Simulation summary

DFT-HSE06 run on Al6Mg2CaO12 in P-6, No. 174 finished: calculated energy band gap = 5.15 eV
r2SCAN+U+rVV10 run on CuLiO2 in I4_1/amd, No. 141 finished: calculated energy band gap = 0.97 eV
r2SCAN+rVV10 run on Ba2AgC12Bi2 in Pmma, No. 51 finished: calculated energy band gap = 0.00 eV
r2SCAN+rVV10 run on Y5Te6 in R-3m, No. 166, spin polarization neglected finished: calculated energy band gap = 0.00 eV